La<sub>3</sub>AlTe<sub>6</sub> (Cmc2<sub>1</sub>) was studied in r²SCAN, where its heat of formation equals -1.54 eV per atom.

Within r2SCAN+rVV10, PbAlSbO<sub>6</sub> (P312) is found to have a bulk elastic modulus of 69 GPa.

Within HSE, AgCuGa<sub>2</sub>O<sub>4</sub> (P-6m2) is found to have a calculated smallest valence-to-conduction band separation at the same k-point of 3.01 eV and a calculated electronic band gap E<sub>g</sub> with SOC included of 1.63 eV.

K<sub>4</sub>O(SO<sub>4</sub>) (P2<sub>1</sub>/m) was studied in r2SCAN+rVV10, where its bulk elastic modulus equals 29 GPa.

Li2Ba2Mg2Al2GeSiN8 (P1) was studied in r²SCAN, where its calculated band-gap energy equals 2.98 eV.

Ti<sub>3</sub>Au<sub>2</sub>B<sub>4</sub> (P-3m1) was studied in r²SCAN, where its resistivity scaling figure of merit ρ<sub>0</sub> × λ equals 21.3 10⁻¹⁶ Ω m², its ρλ along the best axis equals 18.3 10⁻¹⁶ Ω m², its ρ<sub>0λ</sub> along the worst transport axis equals 31.6 10⁻¹⁶ Ω m² and its net transport spin polarization along the majority-spin direction equals 0.00 %.

La<sub>3</sub>Bi<sub>5</sub>O<sub>8</sub>I<sub>8</sub> (Cmm2) was studied in r²SCAN, where its r2SCAN electronic dielectric constant equals 5.79.

Ca4Cu3Ga (Amm2) was studied in r²SCAN, where its heat of formation equals -0.20 eV per atom.

BaCu<sub>4</sub>O<sub>4</sub> (P4/nbm) was studied in r²SCAN (remark: the magnetic order is undecided), where its max. atomic moment equals 0.37 μ_B, its magnetization equals 0.18 T, its abs((N_↑ − N_↓)/(N_↑ + N_↓)) at E<sub>F</sub> equals 95 % and its min(E<sub>non</sub>-FM) − E<sub>FM</sub> equals 0.0 meV per magnetic atom.

Within GGA-PBEsol, Sc<sub>3</sub>As<sub>2</sub>Se (Immm) is found to have a volumetric mass density of 5.10 g/cm^3, an energy relative to the most stable decomposition products of -3 meV atom⁻¹ and a D(E<sub>F</sub>) of 0.29 per eV per atom.

HgCrO<sub>4</sub> (Pnma) was studied in r²SCAN, where its volumetric mass density equals 5.80 g/cm^3, its energy relative to the most stable decomposition products equals 23 meV atom⁻¹ and its crystal binding energy relative to isolated atoms equals 3.85 eV per atom. Measurements on HgCrO4 (monoclinic) find a density of 6.06 g/cm³ (298 K).

Ag<sub>2</sub>Ru<sub>2</sub>O<sub>7</sub> (Fd-3m) was studied in r²SCAN, where its calculated band-gap energy equals 0.00 eV.

Mg<sub>8</sub>ZnN<sub>6</sub> (P6<sub>3</sub>/mcm) was studied in HSE, where its calculated smallest valence-to-conduction band separation at the same k-point equals 2.18 eV.

Within r2SCAN+rVV10, IrIn<sub>31</sub>Sb<sub>32</sub> (Cm) is found to have a volume per atom of 34.4 Å³/atom.

Within r2SCAN+U, Fe<sub>2</sub>W<sub>2</sub>MoO<sub>12</sub> (P2<sub>1</sub>/c) is found to have a ΔV/V<sub>0</sub> on Li insertion of 2.2 %, an average open-circuit voltage (OCV) for Li insertion of 2.98 V, an energy above the convex hull of competing phases when fully loaded with lithium of 50 meV atom⁻¹, a moles of Li atoms taken up per mole of host formula units of 1 and a mean binding energy of lithium atoms in the host's interstices of 2.98 eV.

Within HSE, SrO2 (C2/c) is found to have a calculated band-gap energy of 5.12 eV.

Sn<sub>2</sub>Ta<sub>2</sub>O<sub>7</sub> (C2/c) was studied in r²SCAN, where its heat of formation equals -2.47 eV per atom.

WC-type OsB was studied in r²SCAN, where its heat of formation equals -0.27 eV per atom.

Within r2SCAN+rVV10, ordered Cd<sub>0.8</sub>Zn<sub>0.2</sub>Te (I-4) is found to have a bulk elastic modulus of 44 GPa.

RbMo2O4F5 (Pnma) was studied in HSE06+D3, where its volume per atom equals 15.6 Å³/atom.

Within r2SCAN+rVV10, In<sub>4</sub>TiS<sub>4</sub> (P2<sub>1</sub>/c) is found to have a shear modulus of 8 GPa and a Young's modulus E of 20 GPa.

Within r2SCAN+rVV10, Hg<sub>4</sub>Zn<sub>3</sub>BeSe<sub>8</sub> (P1) is found to have a heat of formation of -0.53 eV per atom.

LiSr<sub>2</sub>IrO<sub>6</sub> (I4/m) was studied in r²SCAN (remark: the magnetic order is undecided), where its max. atomic moment equals 0.72 μ_B, its magnetization equals 0.00 T and its min(E<sub>non</sub>-FM) − E<sub>FM</sub> equals -2 meV per magnetic atom.

the (110) Li<sub>2</sub>CdSnS<sub>4</sub> surface (C222<sub>1</sub>) was studied in r2SCAN+rVV10, where its ionisation potential from a semi-local functional equals 6.78 eV and its electron affinity (semilocal DFT) equals 4.26 eV.

Within r2SCAN+rVV10, HgIn<sub>2</sub>TiS<sub>6</sub> (I4<sub>1</sub>/amd) is found to have a heat of formation of -0.83 eV per atom.

Within r²SCAN, CaB<sub>3</sub>N<sub>4</sub>H (P2<sub>1</sub>/c) is found to have a calculated band-gap energy of 3.76 eV.

Within r²SCAN, Ba<sub>8</sub>O(O<sub>2</sub>)<sub>7</sub> (P4/nmm) is found to have a r2SCAN electronic dielectric constant of 3.44.

CoP (Pnma) was studied in r²SCAN, where its volumetric mass density equals 6.60 g/cm^3, its energy relative to the most stable decomposition products equals -18 meV atom⁻¹, its crystal binding energy relative to isolated atoms equals 4.56 eV per atom and its D(E<sub>F</sub>) equals 0.31 per eV per atom. Experimentally, CoP (Pnma) has a density of 6.24 g/cm³ (MnP type).

PdSn<sub>4</sub>Te<sub>4</sub> (P-43m) was studied in r2SCAN+rVV10, where its shear modulus equals 13 GPa and its Young's modulus E equals 35 GPa.

Within r²SCAN, orthorhombic Al<sub>2</sub>W<sub>3</sub>O<sub>12</sub> is found to have a heat of formation of -2.59 eV per atom.

BaSrPd (Pnma) was studied in r²SCAN, where its heat of formation equals -0.41 eV per atom.

The (111) surface of thenardite (Na<sub>2</sub>SO<sub>4</sub>) (Fddd) was studied in band alignment in G0W0 (on r2SCAN's bands) (remark: about 2.1 eV more on a face of like energy), where its G0W0 ionization potential of the most stable surface equals 7.72 eV and its electron affinity from one-shot GW equals -1.62 eV.